Computed values

Within r2SCAN on HSE06 geometries, Al_Hf–W_Hf in monoclinic HfO2 in #14 (charge -1, spin 1, about C1 symmetry, nucleus: Hf with 7 O at 2.03 to 2.27 Å, 3.3 Å from the atom with the most spin) is found to have a Voronoi spin population of the atom of 0.004 electrons.
Within r2SCAN on HSE06 geometries, O_C–Si_C in 4H-SiC (4H polytype, charge +1, spin 1/2, on the hexagonal site of C and the quasi-cubic site of C, about Cs symmetry, nucleus: C with 4 Si at 1.88 to 1.89 Å, 4.64 Å from the atom with the most spin) (remark: this charge is never the stable one) is found to have a Voronoi spin population of the atom of 0.016 electrons.